First-principles data

C14H18Br2N2Pd (space group P-1) (pressure: 4 GPa) was studied in HSE06+D3(BJ), where its calculated Eg (direct) equals 3.911 eV. CaTiPb2O6 (space group P4mm) (+1.5% biaxial strain in the (001) plane) was studied in r²SCAN, where its calculated Eg (direct) equals 2.103 eV. Ga2Se2Te (space group I4_1md) (ε_biax = +1% in the (100) plane) was studied in optB88-vdW, where its calculated Eg (direct) equals 1.534 eV. tetragonal yttrium niobate (space group I4_1/a) (pressure: 3 GPa) was studied in HSE, where its calculated Eg (direct) equals 5.763 eV. When YNbO4 (C2/c) at ambient pressure is measured, the optical gap is 4.1 eV (absorbance spectrum).